Calculated properties

ordered AlP0.25As0.25Sb0.5 (P3m1)
functional: optB88-vdW
electron band mass: 0.21 m₀